| Compound | Space group | Case | Functional | Remark | Result |
|---|---|---|---|---|---|
| MgCdSe₂ (magnesium cadmium selenide) | Cm, No. 8 | (010) surface, 6.4 Å thick layer | r2SCAN | - | IP 6.12 eV |
| In₂Te₅ (indium telluride) | C2/m, No. 12 | - | rVV10 | without LO-TO splitting | highest phonon wavenumber at q = 0 (without LO–TO splitting) 184 1/cm |
| Sc₃GaCN | P3̄m1, No. 164 | point defect Ge(Ga), 1 out of 6 | r2SCAN+D3(BJ) | - | average DOS within approximately ±0.4 eV of the Fermi level 0.483 states/eV per atom |
| Ti₂Mn₂Rh₂GaAl | P4̄m2, No. 115 | neutral point defect V(Ti) (site 1 of 2), relative to the pure elements, supercell of 32 atoms | r2SCAN+rVV10 | doubtful: it includes the strain energy of another functional's geometry | ΔE_f 0.34 eV |
| La-Ni-Pb compound La₄Ni₃Pb₄ | R3, No. 146 | point defect K(La) (7-fold site), 1 out of 12 | HSE06 | - | substitution energy E_sub 1.63 eV |
| Co-Ni compound CoNi₄ | I4/m, No. 87 | - | MACE-MPA-0 (machine-learned potential) | - | ΔE_f 0.00 eV/atom |
| Cu5SnAs | P4/mmm | Pb substituting for As, 1 in 4 | HSE06 | doubtful | substitution energy E_sub 1.54 eV |
| SbAs₂Se₆ | C2/c, No. 15 | - | PBEsol | - | a-axis lattice constant 13.76 Å; b 10.39 Å; cell length c 6.867 Å |
| CdSbP | C2, No. 5 | point defect Sn(Sb), 1 out of 8 | HSE06 | - | calculated energy of the lowest unoccupied state relative to the highest occupied state 0.000 eV |
| Pb₄Sn₃S₄Se₃ | Cm, No. 8 | - | rev-vdW-DF2 | doubtful: the cells may differ in a second way, such as a distortion that only some of them made, so their differences needn't come from the stated change | calculated energy of the lowest unoccupied state relative to the highest occupied state 0.022 eV |
| BaPdS2 | - | (110) film, about 11 Å thick, with Sr for the outermost Ba | WC | - | EA 3.14 eV |
| MgPb₂S₂Se(112̄0) | P3m1, No. 156 | 10.1 Å thick layer | PBEsol | - | calculated bandgap 0.75 eV |